BeZn4Se2Te3 [Cm]; SevenNet-l3i5 (machine-learned potential); V/N 26 Å³/atom
Sc2RuPt [P4/mmm]; PET-OMat-S (machine-learned potential); lowest optical-branch frequency at the BZ center (negative for an imaginary mode) 118.2 1/cm